Calculated properties

| compound | symmetry | method | longitudinal sound speed in the polycrystalline material [km s⁻¹] | transverse elastic wave velocity in the polycrystal [km s⁻¹] | Θ_D (elastic) [K] |
|---|---|---|---|---|---|
| GaAl3SbPAs2 | Amm2 | PET-OMat-S (machine-learned potential) | 5.361 | 3.068 | 350.1 |
| monoclinic AlAs5Ga4InP | Cm | PET-OMat-S (machine-learned potential) | 4.794 | 2.779 | 317.5 |
| Ca2Al2SiGeO8F2 | C2 | PBEsol | 7.553 | 4.259 | 632.4 |
| tetragonal GeRu2SiZr | I4mm | PBEsol | 5.888 | 2.928 | 389.7 |